Computed values

r2SCAN with spin–orbit coupling run on rhombohedral CdSnAsP in R3m, No. 160 (remark: The undoped crystal's own electrons and holes change the coefficient by 10 μV/K or more up to 10²⁰ per cm³ at 300 K, up to 10²⁰ at 600 K and up to 10²⁰ at 900 K, and the second set's often at heavier doping and lower temperature too. Those values, of which some even have their sign reversed, hang on the overlap, and on giving electrons and holes the same relaxation time. r2SCAN can close a real gap. HSE06 gives these bands a gap of 0.05 eV) finished: thermoelectric power of the undoped crystal at room temperature = -31 μV/K, thermoelectric power of the undoped crystal at 600 K = -36 μV/K, thermoelectric power of the undoped crystal at 900 K = -52 μV/K
HSE06 with spin–orbit coupling run on olivine-type Mg2GeS4, p-type conduction finished: 600 K Seebeck coefficient when doped to 1e+18 carriers per cubic centimeter = 723 μV/K, 600 K Seebeck coefficient when doped to 1e+19 carriers per cubic centimeter = 525 μV/K, 600 K Seebeck coefficient when doped to 1e+20 carriers per cubic centimeter = 330 μV/K, 600 K Seebeck coefficient when doped to 1e+21 carriers per cubic centimeter = 152 μV/K
r2SCAN+rVV10 and r2SCAN run on Ag2HgGeTe2S2 in C2 finished: strongest IR peak position = 366 1/cm, intensity of the strongest IR band = 489 km/mol, total IR intensity = 1941 km/mol, highest polar LO phonon frequency = 382 1/cm
HSE06 with spin–orbit coupling run on rhombohedral Sr2SeS in R-3m, No. 166, CB electrons finished: maximum PF/τ at room temperature = 10 ×10¹⁰ W/(m K² s), maximum PF/τ at 600 K = 28 ×10¹⁰ W/(m K² s), maximum PF/τ at 900 K = 51 ×10¹⁰ W/(m K² s)
r2SCAN with spin–orbit coupling run on BaPt in P63/mmc (remark: The undoped crystal's own electrons and holes change the coefficient by 10 μV/K or more up to 10²¹ per cm³ at 300 K, up to 10²¹ at 600 K and up to 10²¹ at 900 K, and the second set's often at heavier doping and lower temperature too. Those values, of which some even have their sign reversed, hang on the overlap, and on giving electrons and holes the same relaxation time. HSE06 gives these bands no gap) finished: a-axis electrical conductivity per relaxation time σ/τ of the undoped material at room temperature = 83 ×10¹⁸ per Ω m s, a-axis electrical conductivity per relaxation time σ/τ of the undoped material at 600 K = 83 ×10¹⁸ per Ω m s, a-axis electrical conductivity per relaxation time σ/τ of the undoped material at 900 K = 85 ×10¹⁸ per Ω m s, intrinsic c-axis conductivity per unit relaxation time (σ_c/τ) at room temperature = 110 ×10¹⁸ per Ω m s, intrinsic c-axis conductivity per unit relaxation time (σ_c/τ) at T = 600 K = 130 ×10¹⁸ per Ω m s, intrinsic c-axis conductivity per unit relaxation time (σ_c/τ) at T = 900 K = 160 ×10¹⁸ per Ω m s
HSE06 with spin–orbit coupling run on monoclinic InTa(PO4)2 in C2/m, No. 12, CB electrons finished: 900 K Seebeck coefficient when doped to 1e+18 carriers per cubic centimeter = -745 μV/K, 900 K Seebeck coefficient when doped to 1e+19 carriers per cubic centimeter = -546 μV/K, 900 K Seebeck coefficient when doped to 1e+20 carriers per cubic centimeter = -349 μV/K, 900 K Seebeck coefficient when doped to 1e+21 carriers per cubic centimeter = -155 μV/K
HSE06 with spin–orbit coupling run on tetragonal NbVO5 in P4/nmm, No. 129, CB electrons finished: maximum PF/τ at room temperature = 12 ×10¹⁰ W/(m K² s), maximum PF/τ at 600 K = 27 ×10¹⁰ W/(m K² s), maximum PF/τ at 900 K = 40 ×10¹⁰ W/(m K² s)
r2SCAN meta-GGA run on monoclinic La2SiO5, Si(2p) photoemission peak, reference: silicon, in space group 227 finished: binding energy with respect to the top of the valence band = 98.90 eV, core-level shift = 0.11 eV, initial-state CLS = -1.86 eV, final-state contribution to the core-level shift = 1.97 eV
HSE06 hybrid DFT run on rhombohedral Au3AsS3 in R3c, No. 161 finished: high-frequency relative permittivity = 7.77, refractive index = 2.79, optical birefringence = 0.068, reflectance R (hν < E_g) = 0.223, electronic polarizability α_e = 25.7 Å³ per formula unit
r2SCAN meta-GGA run on tetragonal BiU2N2 in I4/mmm, No. 139 finished: Fermi-level density of states g(E_F) in the presence of SOC = 0.60 per eV per atom
r2SCAN meta-GGA run on orthorhombic Ca5Si2O8(SO4) in Pnma, No. 62 finished: nearest-neighbour S–O distance = 1.48 Å, nearest-neighbour Si–O distance = 1.63 Å, nearest-neighbour Ca–O distance = 2.29 Å
r2SCAN meta-GGA run on hexagonal BaGa4O7 in P6_3/m, No. 176 finished: vibrational contribution to the free energy at 50 K = 67 meV per atom, vibrational contribution to the free energy at 100 K = 65 meV per atom, vibrational contribution to the free energy at 200 K = 56 meV per atom, vibrational contribution to the free energy at 298 K = 39 meV per atom, vibrational contribution to the free energy at 600 K = -47 meV per atom, vibrational contribution to the free energy at 1000 K = -217 meV per atom
r2SCAN with spin–orbit coupling run on orthorhombic Sr3P4 in Fdd2, No. 43, p-type conduction (remark: The undoped crystal's own electrons and holes change the coefficient by 10 μV/K or more up to 10¹⁸ per cm³ at 900 K, and the second set's often at heavier doping and lower temperature too. Those values hang on the gap, and on giving electrons and holes the same relaxation time. r2SCAN usually makes a gap too narrow. HSE06 gives these bands a gap of 1.49 eV) finished: maximum PF/τ at room temperature = 17 ×10¹⁰ W/(m K² s), maximum PF/τ at 600 K = 25 ×10¹⁰ W/(m K² s), maximum PF/τ at 900 K = 27 ×10¹⁰ W/(m K² s)
r2SCAN with spin–orbit coupling run on triclinic C6H4BaN2O5 in P-1, No. 2, p-type conduction finished: 600 K Seebeck coefficient when doped to 1e+18 carriers per cubic centimeter = 768 μV/K, 600 K Seebeck coefficient when doped to 1e+19 carriers per cubic centimeter = 569 μV/K, 600 K Seebeck coefficient when doped to 1e+20 carriers per cubic centimeter = 370 μV/K, 600 K Seebeck coefficient when doped to 1e+21 carriers per cubic centimeter = 168 μV/K
r2SCAN meta-GGA run on trigonal Ba3Ga2Ge4O14 in P321, No. 150, at a temperature of 300 K finished: κ_ph = 4.1 W m⁻¹ K⁻¹, monoisotopic lattice thermal conductivity = 4.1 W m⁻¹ K⁻¹, κ_L at 100 nm grain size = 2.6 W m⁻¹ K⁻¹, lattice thermal diffusivity (D_lat) = 1.8 mm²/s, constant-volume volumetric heat capacity ρc_v = 2.24 MJ/(m³ K), specific-heat-weighted anharmonic phonon linewidth in percent of frequency = 1.9
r2SCAN+rVV10 run on monoclinic BiIn2SbTe4 in P2/m, No. 10, at a temperature of 300 K finished: κ_ph = 1.4 W m⁻¹ K⁻¹, monoisotopic lattice thermal conductivity = 1.4 W m⁻¹ K⁻¹, κ_L at 100 nm grain size = 1.2 W m⁻¹ K⁻¹, lattice thermal diffusivity (D_lat) = 1.1 mm²/s, constant-volume volumetric heat capacity ρc_v = 1.28 MJ/(m³ K), specific-heat-weighted anharmonic phonon linewidth in percent of frequency = 3.7